compound  space group  case  functional  remark  result
magnesium zinc oxide (Mg2Zn3O5)  #160  -  DFT (PBEsol)  without LO-TO splitting  highest-frequency Γ mode without LO–TO splitting 612 cm-1
K2Cd2OSe2  #12  (010)-plane biaxial strain: -1.5%  SevenNet-0 (machine-learned potential)  -  atomic volume 26.2 Å3/atom